We ran r2SCAN on Be on the Ag site in alpha′-Ag3In (Pm-3m) (1 in 24) and found that its DOS within ~0.4 eV of E_F is 0.291 states/eV per atom.
We ran PBEsol on a neutral N vacancy (next to 2 Ga and 2 In) in InGa4N5 (Imm2) (30-atom cell, from the pure elements) and found that its formation energy E_f is 2.3 eV.
We ran PBEsol on tantalum niobium carbide (Ta4NbC4) (I4/m) and found that its bulk modulus is 288 GPa.
When the (010) surface of Ta5Pd (Cmmm) (13.5 Å film) is calculated with r2SCAN, the DOS within ~0.2 eV of E_F is 1.041 states/eV per atom.